{"formula": "SnMgPbSe3", "sg": "C2", "xc": "mTASK", "median optical excitation energy [eV]": 4.014}
{"formula": "YScO4", "sg": "Cm", "xc": "hybrid DFT (HSE06)", "median optical excitation energy [eV]": 10.54}
{"formula": "ScAgO2", "sg": "C2/m", "xc": "DFT-PBEsol", "median optical excitation energy [eV]": 5.282}
{"formula": "CrIn2O6", "sg": "I-42m", "xc": "GW (G0W0 from r2SCAN)", "median optical excitation energy [eV]": 7.342}
{"formula": "SiSbS3", "sg": "R-3", "xc": "HSEsol", "median optical excitation energy [eV]": 4.221}
{"formula": "Ag2SiSTe2", "sg": "Cmc2_1", "xc": "MN12-SX", "median optical excitation energy [eV]": 4.973}
{"formula": "TiBaAs2O8", "sg": "P-3", "xc": "hybrid DFT (HSE06)", "median optical excitation energy [eV]": 10.26}
{"formula": "Sn2Ir2Ti2LiNa", "sg": "P-4m2", "xc": "mBJ", "median optical excitation energy [eV]": 3.027}
{"formula": "AgCuLi10O8", "sg": "C2/m", "xc": "hybrid DFT (HSE06)", "median optical excitation energy [eV]": 6.540, "enthalpy of mixing ΔH_mix from the C2/m end members Li5CuO4 and Li5AgO4 [meV/atom]": 3.060}
{"formula": "wurtz-stannite CdAg2GeS4", "xc": "OFR2", "median optical excitation energy [eV]": 5.148}
{"formula": "zinc selenide (ZnSe)", "sg": "C222", "xc": "mBJ", "median optical excitation energy [eV]": 5.681}
{"formula": "HfCu2Se2S", "sg": "P2_1/m", "xc": "B1WC", "median optical excitation energy [eV]": 4.659}